{"formula": "NaHoGe2Te4", "sg": "No. 11", "xc": "r²SCAN+rVV10", "ρ [g/cc]": 6.06, "decomposition energy ΔE_d (compound minus competing phases) [meV per atom]": 64}
{"formula": "CuGaSiSe4", "sg": "No. 82", "xc": "HSE06", "V/N [Å³ per atom]": 23}
{"formula": "Ta17C9N10(010) surface", "sg": "No. 12", "xc": "r²SCAN", "electron work function [eV]": 3.3}
{"formula": "KInH4(110) surface", "sg": "No. 62", "xc": "r²SCAN", "E_surf [J/m2]": 0.1}
{"formula": "Os3Ga2As5", "sg": "No. 139", "xc": "r²SCAN", "total magnetic moment per atom [Bohr magnetons per atom]": 0.0}
{"formula": "Ti12O23(O2)", "sg": "Cm", "xc": "r²SCAN", "V/N [Å³ per atom]": 11}
{"formula": "BaCr10O15", "sg": "No. 64", "xc": "r²SCAN+U", "ρ [g/cc]": 5.39, "decomposition energy ΔE_d (compound minus competing phases) [meV per atom]": 39}
{"formula": "NdRuHgSi", "sg": "P4/nmm", "xc": "r²SCAN", "ρ [g/cc]": 8.93, "N(E_F) [per eV per atom]": 0.495}
{"formula": "Sr4NiFeGe2O12(210) surface", "sg": "No. 123", "xc": "r²SCAN", "E_surf [J/m2]": 1.2}
{"formula": "aluminum monoxycarbide (Al2CO)", "sg": "No. 122", "xc": "HSE06", "bulk modulus calculated with the HSE06 hybrid functional [GPa]": 168, "G_HSE06 [GPa]": 86, "HSE06 Young's modulus [GPa]": 221}
{"formula": "Mg3MoO6", "sg": "No. 146", "xc": "HSE06", "computed smallest valence-to-conduction band separation at the same k-point [eV]": 4.02}
{"formula": "Fe3Co4Al", "sg": "No. 166", "xc": "r²SCAN", "ρ [g/cc]": 7.81, "decomposition energy ΔE_d (compound minus competing phases) [meV per atom]": -5, "atomization energy per atom [eV per atom]": 4.87, "N(E_F) [per eV per atom]": 0.15}